First-principles data

1. MgAgP [F-43m], (110) facet, film 4.3 angstroms in thickness: PET-OMat-S (machine-learned potential) surface energy 0.58 J/m²
2. InGaS₂ [C2/c], (100) facet, film 11.7 angstroms in thickness: r²SCAN+SOC ionization potential 5.14 eV
3. NaBaScSi₂O₇ [P2₁/m], O-site N (NO) (site 1 of 5), 1-in-14 replacement: SCAN+rVV10 (remark: doubtful: it includes the strain energy of another functional's geometry) substitution energy 4.94 eV
4. Zr₃MoN₆ [Cmc2₁]: r2SCAN (remark: doubtful) hole mass (harmonic mean over directions) 1.791 m_e
5. TaW₂SnS₈ [Cm], atomically thin sheet, 2L: r²SCAN+D3(BJ) cleavage energy 0.44 J/m²
6. BaIr₂PdGa₄ [R-3m], (11-20) facet, film 8.5 angstroms in thickness: r2SCAN work function 3.86 eV
7. K₂MgH₃F [Immm], (100) facet, film 9.9 angstroms in thickness: HSE06 electron affinity 0.80 eV
8. Mg₇AgSi₄ [Cm], large pair separation: r²SCAN+rVV10 (remark: doubtful: it includes the strain energy of another functional's geometry) interaction energy of the pair (negative for attraction) 0.046 eV
9. KSnFBr2 [P21/m], sheet, 1 layer: vdW-DF2 mean electron mass 0.45 electron masses
10. Mg3LaAl8 [P3], neutral Mg-on-Al antisite (site 1 of 4), 36-atom cell: OFR2 density of states within about 0.4 eV of the Fermi level 0.429 states/eV per atom
11. CoPt, (001) film, about 7 Å thick, with Ni for the outermost Pt: PBEsol density of states within about 0.2 eV of the Fermi level 1.667 states/eV per atom, spin polarisation near the Fermi level -77.96 %, largest spin moment on one atom 1.764 μB
12. VRu3, (111) film, about 9 Å thick, with Zn for the outermost Ru: MS-B86bl calculated band gap 0.00 eV
13. MgHg₂Se₃ [Cm]: r²SCAN+rVV10+SOC volume 27.8 Å³ per atom
14. Zr4BN2 [Cmcm], O substituting for N, 1 in 12: r2SCAN substitution energy -1.68 eV
15. ScHf₃Pt₂, (110) slab, thickness ≈ 8 Å, indices referred to the ordered cell: PBEsol calculated band gap 0.00 eV
16. Zn3Ga2Ge3N8 [P-4], neutral Ga vacancy (site 1 of 2), 32-atom cell, from the pure elements: r²SCAN+D3(BJ) defect formation energy 7.65 eV
17. FrCdP [P4/nmm], (101) facet, film 8.0 angstroms in thickness: PET-MAD-S 1.6 (machine-learned potential) surface energy 0.37 J/m²
18. Mg₅Pt₆In [Immm]: LDA density of states within about 0.4 eV of the Fermi level 0.228 states/eV per atom
19. Sc₅SbTe₄ [I4/m], Te-site Se (SeTe), 1-in-12 replacement: BEEF-vdW (remark: doubtful: it includes the strain energy of another functional's geometry) substitution energy -1.02 eV
20. SnGe3Si [Imm2], neutral Si vacancy (site 1 of 2), 30-atom cell, from the pure elements: r2SCAN defect formation energy 3.00 eV
21. Ru₂Rh₃Pt₄ [C2/m], (001) facet, film 11.6 angstroms in thickness: r2SCAN density of states within about 0.2 eV of the Fermi level 1.222 states/eV per atom
22. Ni₃Si₄ [R-3m], (11-20) facet, film 5.4 angstroms in thickness: HSE06 density of states within about 0.2 eV of the Fermi level 0.253 states/eV per atom
23. Cd₄Au₄In₃Sn [P-43m]: r2SCAN density 10.12 g/cm³, mean distance to the nearest neighbour 2.828 Å, lattice constant a 6.535 Å, mean distance from Sn to its 4 nearest neighbours 2.826 Å, mean distance from In to its 4 nearest neighbours 2.831 Å
24. Ti₄WGe₃ [I4/mcm], (101) facet, film 9.0 angstroms in thickness: PBEsol work function 3.99 eV
25. MnGa4 [R-3m], Hf substituting for Mn, 1 in 6: PBEsol density of states within about 0.4 eV of the Fermi level 0.337 states/eV per atom, spin polarisation near the Fermi level 10.30 %, net spin moment of the cell 0.765 μB, largest spin moment on one atom 0.611 μB
26. AuAg₄Al [Cmmm]: EAM (force field) (remark: doubtful: it relaxed to a cell whose proportions differ from the given one's by over 8%) volume 16.8 Å³ per atom
27. Rb4K2AsP [C2/m]: r2SCAN energy of mixing from Rb2KAs and Rb2KP in the P63/mmc structure 0.705 meV/atom
28. AmCl₃ [P6₃/m], (0001) facet, film 8.2 angstroms in thickness: HSE06 largest spin moment on one atom 5.797 μB
29. Be₃N₂, (10-10) slab, approximately 7 Å thick, with Zn on the outermost Be sites: PBEsol ionization potential 4.41 eV
30. hexagonal Sb2Te [P-3m1], Nb substituting for Sb (site 3 of 3), 1 in 24: PBEsol+DMFT largest lasting moment of a d shell in the paramagnet 1.497 μB, largest instantaneous moment of a d shell 2.233 μB
31. Sn₃GeSi₂ [I-4m2], neutral Sn-site vacancy (VSn) (next to 4 Si), 30-site supercell, all Δμ = 0 relative to the elemental phases: r2SCAN (remark: doubtful: it includes the strain energy of another functional's geometry) defect formation energy 2.32 eV
32. BaNiGe [Pnma], (010) facet, film 4.2 angstroms in thickness: r²SCAN+rVV10 ionization potential 2.56 eV